Within TASK, an O vacancy with added S near the interface of amorphous SiO2 on amorphous InGaZnO4 (1.3 Å into the amorphous InGaZnO4 from interface 1) (remark: one site in one model; the passivant doesn't stay bonded at the defect; includes a wider rearrangement of the stack; an unsure charge correction; its depth differs with its charge; the same calculation in HSE06 missed its lab check) is found to have an Et − Ev (+6/0), a-InGaZnO4 of 1.08 eV.
O-site N near the a-Al2O3/a-InGaZnO4 interface (at a depth of 2.5 Å in amorphous InGaZnO4 from interface 1) was studied in HISS (remark: one site in one model; the glass itself may hold the carrier; includes a wider rearrangement of the stack; the same calculation in HSE06 missed its lab check), where its Et − Ev (+5/-1), a-InGaZnO4 equals 2.71 eV.
Within HSE, an O vacancy with 2 Al substituting for 2 neighboring Hf near the a-HfO2/a-InGaZnO4 interface (at a depth of 0.0 Å in amorphous HfO2 from interface 1) (remark: one site in one model; the defect moves or rebonds away from this site; includes a wider rearrangement of the stack; involves a charge at which the stack's own anions bond to each other; an unsure charge correction; this method missed its lab check) is found to have an Et − Ev (+2/0), a-InGaZnO4 of 1.12 eV.